Simulation summary

crystal  symmetry  case  method  remark  result  experiment
Ti-Fe-Pt-Ni compound TiFePtNi  Pmmm, no. 47  using the MnFePtNi cell parameters  r2SCAN+rVV10  doubtful  near-Fermi-level density of states (DOS, window half-width ≈ 0.2 eV) 0.468 states/eV per atom; average band velocity magnitude at EF 3.206 10⁵ m/s; spin polarisation near the Fermi level -85.10 %; maximum local spin moment 2.616 Bohr magnetons  -
B1 AgBr  -  P21/m starting geometry  r²SCAN  -  ΔHf -0.55 eV atom⁻¹  formation enthalpy -100 kJ/mol (NaCl type)